Calculations on an O atom (bonded to 1 In, 1 Ga and 1 Zn; 2.94 Å from the defect) at an O vacancy (charge +2; the missing O was bonded to 2 In, 1 Ga and 1 Zn; nearest metals In at 2.3 Å, In at 2.3 Å, Zn at 2.5 Å, Ga at 2.9 Å and Ga at 3.2 Å) in am-InGaZnO4 with HSE06 on r2SCAN geometries (remark: such values missed their lab check; a learned potential made the glass) yield a C_Q (e²qQ/h) of ¹⁷O of 4.26 MHz.